DFT results

compound, space group, system, method, result
NaHg, Cmcm, "Cd substituting for Na (14-fold site), 6.25% Cd", GGA-PBE, a 7.113 Å; cell parameter along the b axis 11.02 Å; unit cell dimension c 5.348 Å; average bond length at the dopant site (14 nearest neighbors) 3.448 Å; relative change in volume per atom -1.339 %
TiGeO4, "Cmmm, #65", -, GGA-PBEsol, volume per atom 10 Å³/atom